Simulation summary

According to TM, the (001) surface of In2S2Se [C2/c] (6.0 Å film) (remark: doubtful: it includes the strain energy of another functional's geometry) has a surface energy per unit area of 0.36 J/m^2.
According to AM05, Ta3V3Pt2 [R32] (remark: doubtful: it includes the strain energy of another functional's geometry) has an energy of mixing ΔE_mix (reference states: V3Pt and Ta3Pt, both in space group Pm-3n) of 15.02 meV per atom.
At the r2SCAN meta-GGA level, AgCeGe [P6_3mc, No. 186] shows a heat of formation of -0.65 eV atom⁻¹.
According to HSEsol, hexagonal ZrO [P-62m] has an electronic density of states near the Fermi level (within about 0.4 eV) of 0.022 states/eV per atom.
According to r2SCAN+D3(BJ), I2PdSe [P2_1/m, No. 11] has an a-axis lattice constant of 6.780 angstrom, a b lattice parameter of 3.849 angstrom, a c of 9.214 angstrom, a crystal density of 6.448 g cm⁻³, an average nearest-neighbor distance of 2.680 angstrom and an avg. distance from Se to its 3 NNs of 2.537 angstrom.
At the PET-MAD-S 1.6 (machine-learned potential) level, Ag2CuLi3 [Amm2, No. 38] shows an isotropic shear modulus μ (Hill approximation) of 22.11 GPa, a Young's modulus E in the Hill approximation of 57.35 GPa, a highest Γ-point phonon frequency of the simulation cell of 383.1 cm^-1, a Poisson's ratio from the Hill-averaged bulk and shear moduli of 0.297, a polycrystalline longitudinal elastic wave velocity vl of 3.720 km/s and a speed of sound (shear waves, polycrystal) of 1.998 km/s.
According to r2SCAN meta-GGA, HgMgS2 [Cm, No. 8] has an isotropic shear modulus μ (Hill approximation) of 21.61 GPa, a Young's modulus E in the Hill approximation of 56.95 GPa, a Poisson's ratio from the Hill-averaged bulk and shear moduli of 0.318, a polycrystalline longitudinal elastic wave velocity vl of 3.865 km/s and a speed of sound (shear waves, polycrystal) of 1.998 km/s.
According to HSE06@PBE, the (100) face of Ga2In3P5 [C2, No. 5] (18.0 Å thick) has a theoretical E_gap of 1.78 eV.
According to HSE06 hybrid DFT, a neutral Sc-on-Cu antisite in Sc2ZrNiCu2Al3 [Amm2] (36-atom cell) has an electronic density of states near the Fermi level (within about 0.4 eV) of 0.499 states/eV per atom.
At the mBJ level, neutral interstitial lithium (Li_i) in Bi3CuO6 [P2/m, No. 10] (40-atom simulation cell) shows a theoretical energy gap between occupied and unoccupied states of 0.000 eV.
At the DFT (PBEsol) level, the (0001) face of Pd2Sn3 [P6_3/mmc, No. 194] (13.0 Å thick) (remark: doubtful) shows an electronic density of states near the Fermi level (within about 0.2 eV) of 0.463 states/eV per atom.
According to DFT (PBEsol), Al3CoCu2 [P3m1, No. 156] has an electronic density of states near the Fermi level (within about 0.4 eV) of 0.484 states/eV per atom, a DOS spin polarization near EF of -12.96 % and a highest spin magnetic moment among all atomic sites of 0.600 Bohr magnetons.
According to HSE06 hybrid DFT, the (11-20) face of C2In2TaTi3 [P3m1, No. 156] (6.2 Å thick) has a theoretical E_gap of 0.00 eV.
According to optB88-vdW, a neutral zirconium interstitial (Zr_i) in Pt2Si2Zr [P4/nmm, No. 129] (40-atom simulation cell) has an electronic density of states near the Fermi level (within about 0.4 eV) of 0.438 states/eV per atom.
According to mBEEF, the neutral palladium vacancy (V_Pd) (next to 1 Au, 8 Pd and 3 Pt) in Au2Pd6Pt [C2/m, No. 12] (36-atom host supercell, chemical potentials taken from the elemental phases) (remark: doubtful: it includes the strain energy of another functional's geometry) has an E_form of 1.11 eV.
At the r2SCAN meta-GGA level, OTi [Pm, No. 6] shows an a-axis lattice constant of 7.652 angstrom, a b lattice parameter of 2.862 angstrom and a c of 8.684 angstrom.
At the r2SCAN-L level, Zr2PdPtIn4 [P4/mmm] shows an electronic density of states near the Fermi level (within about 0.4 eV) of 0.457 states/eV per atom.
According to optB88-vdW, a thin film exposing the (110) face of NiRh5 (slab thickness ca. 8 Å, Miller indices {100} referred to the underlying cubic lattice) has an electronic density of states near the Fermi level (within about 0.2 eV) of 2.070 states/eV per atom.
According to HISS, a thin film exposing the (11-20) face of PbSnTe2 (slab thickness ca. 9 Å, Miller indices {110} referred to the underlying cubic lattice) has a theoretical E_gap of 1.05 eV.
At the r2SCAN meta-GGA level, the (110) face of fluorite-type FeSi2 (9.4 Å thick) shows a surface energy per unit area of 1.66 J/m^2.
At the EAM (force field) level, Ag3Cu2 [C2/m, No. 12] (remark: doubtful: it relaxed to a cell whose proportions differ from the given one's by over 8%) shows a volume of 15.4 Å3/atom.
According to LAK, V3PtS7Te [R3m] (remark: doubtful: it includes the strain energy of another functional's geometry) has a heat of formation of -0.76 eV atom⁻¹.
At the r2SCAN+D4 level, the (010) face of Al2Cu [P2_1/m, No. 11] (7.0 Å thick) shows a theoretical E_gap of 0.00 eV. In experiments on bulk Al2Cu (Al2Cu type, I4/mcm), the band gap is 0 eV (a metal, no gap).
At the r2SCAN meta-GGA level, manganese-site magnesium (Mg_Mn) in AlB2-type B2Mn (1-in-8 replacement) shows an a-axis lattice constant of 3.010 angstrom, a c of 3.082 angstrom, an average bond length at the dopant site (12 nearest neighbors) of 2.332 angstrom and a change in cell volume per atom of 2.297 %.